Computed values

ordered Ge$_{0.25}$Si$_{0.75}$ (space group P$\bar{4}$m2), $\mathrm{Ru_{i}}$ center, ordered phase of the alloy by r²SCAN with HSE06 band edges (remark: a lower state may be missing; such peaks were too low in GaN; this method missed its lab check on levels) → emission peak energy for radiative electron capture in charge state +1 0.67 eV
wet-etch step in which HF in water breaks the Ge-Sn bond of the GeSn cluster model GeH$_3$-SnH$_3$, 3 additional explicit water molecules, 1 M etchant, direct pathway without adduct formation by DLPNO-CCSD(T)/CBS//B3LYP-D4 plus ωB97M-V/SMD solvation (remark: this method missed its lab check; the change with temperature is unreliable) → common logarithm of the transition-state theory (TST) rate per bond per second in 1 molar etchant at 80 °C -11.9
H_i in a-In-Ga-Zn-O (In:Ga:Zn = 3:1:2), site-averaged by HISS (remark: a learned potential made the glass; not checked against measurements) → lowest single-hop barrier for proton transfer to another O, charge +1 0.73 eV
a-In-Zn-O (cation ratio In:Zn = 1:1), H atom (neighbours Zn at 1.71 Å (which has 3 O), Zn at 1.77 Å (4 O); nearest O at 2.44 and 2.63 Å) with the most spin in its sphere at an O vacancy holding two H (charge +1; as two H on metals; the missing O was bonded to 2 In and 1 Zn; nearest metals Zn at 1.8 Å, In at 2.1 Å, In at 2.2 Å, In at 3.2 Å and In at 3.4 Å) by HSE06 on r²SCAN geometries (remark: a learned potential made the glass; the structure isn't a minimum in HSE06; this form is never the stable one in HSE06) → N$_s$↑ − N$_s$↓ in the atom's PAW sphere 0.183 electrons
CH$_3$CHCH$_2$(ads) → CH$_3$CCH$_2$(ads) + H(ads) on the Co(0001) surface by RPBE//rev-vdW-DF2 (remark: not checked against measurements) → Δ$_r$E for separately adsorbed species 0.23 eV
bare Mo(110) versus amorphous Si$_3$N$_4$ with 4.3 NH$_2$ and 4.3 NH per nm², initial uptake of Mo(CO)6 after the inhibitor (dimethylamino)trimethylsilane (100 Pa; a layer with a one-molecule gap in each cell wherever it stays), precursor gas at 10 Pa by transition-state theory on optB88-vdW//r²SCAN+rVV10 (no better than guessing on published processes) (remark: r2SCAN+rVV10 missed its lab check on sticking probabilities; first steps on ideal surfaces, not a film's selectivity; one patch of a glass that a learned potential made; the slab has a lower form; this approach missed its lab check on selectivity; uptake on Mo(110) may be too high) → lg of the substrate-to-substrate uptake rate ratio, Mo(110) divided by Si$_3$N$_4$, T = 150 °C 10.4, lg of the substrate-to-substrate uptake rate ratio, Mo(110) divided by Si$_3$N$_4$, T = 250 °C 9.2, lg of the substrate-to-substrate uptake rate ratio, Mo(110) divided by Si$_3$N$_4$, T = 350 °C 8.4
Mn guest atoms at the symmetric (10$\bar{1}$3)[1$\bar{2}$10] tilt boundary of hcp Ru, solute in place of Ru, solute density per area 1.5 nm⁻² by PBEsol + Landauer transport (remark: the same calculation in r2SCAN missed its lab check on pure metals' clean boundaries; the functionals differ widely on the added resistance; what a magnetic solute adds depends strongly on the functional; may not be converged) → solute contribution to the specific grain boundary resistance 0.022 fΩ m², resistance-area product 0.342 fΩ m², 1 − T̄ (T̄ = mean electron transmission probability) 37.5 %, Landauer conductance divided by cross-sectional area 1.095 ×10¹⁵ S/m²
monoclinic HfO2 (space group P21/c), interstitial C, charge +2, C1 symmetry, atom: the defect's C, with 2 O and 2 Hf as neighbours by DFT-r2SCAN → maximum eigenvalue of the atom's 3×3 on-site Hessian block (all other atoms frozen) 50.3 eV/Å², on-site IFC (intermediate axis, other atoms fixed) 41.8 eV/Å², minimum principal value of the onsite force-constant tensor Φ$_{ii}$ (all other atoms clamped) 14.2 eV/Å²
reaction Ir(Cp)* → Ir(cyclo[CCHCHCHCH])* + H* on Ir(211) by optB88-vdW//rev-vdW-DF2 (remark: the same calculation in rev-vdW-DF2 missed its lab check) → intrinsic activation energy of the surface step, from the adsorbed reactant 0.77 eV
clean Cu(111), reaction HfCp(NMe2)3 → C11H22HfN3* + H* (by C-H scission; HfCp(NMe2)3 = (cyclopentadienyl)tris(dimethylamido)hafnium) at a full inhibitor layer of trichloro(propyl)silane (bound by Si(nPr)Cl3 → SiC3H7Cl2* + Cl*; 2.0 per nm²), less one molecule per cell,, 1.48 nm² supercell, gas pressure 10 Pa by transition-state theory on optB88-vdW//r²SCAN+rVV10 (remark: not checked against measurements; an unconfirmed saddle; the inhibitors move aside, over an unknown barrier; with estimated vibrations) → E$_a$(from adsorbed state, 250 °C) in the Arrhenius rate law 0.53 eV, log10 of the forward rate constant from the adsorbed state (s⁻¹) at 250 °C 7.7, base-10 logarithm of the reverse rate coefficient in s⁻¹ at 250 °C 11.6, log10 of the probability of reaction per gas-surface collision at 250 °C 0.0
aqueous reaction of HF with Si(OH)$_2$F–NHSiH$_3$ (a molecular model of silicon nitride) to cleave the Si–N linkage, extra explicit waters: 3, etchant: 1 M, mechanism: associative by ωB97M-V/SMD//B3LYP-D4 (remark: this method missed its lab check) → G$_{rel}$ of the product complex (25 °C, reference: infinitely separated reactants) -39.2 kJ/mol
α-cristobalite SiO$_2$(101) slab bearing 4.9 single silanols (≡Si-OH) per square nanometer of surface, loss peak (mostly the O-H stretch of OH bonded to Hf and Si) in the infrared difference spectrum (after less before, reacting groups only, field normal to the surface, 20 cm-1 line width) of the step Hf-O-H* + SiH3(NiPr2) → Hf-O-SiH3* + HNiPr2 (earlier: HfCl4 binds at O-H and loses Cl as HCl, then H2O replaces the grafted group's Cl with OH, releasing HCl (three times)), lateral cell size 1.6 nm² by r²SCAN+rVV10 (remark: not checked against measurements; the product may have lower forms) → I$_{IR}$ lost per cell (one line of equal height) 1.6 km/mol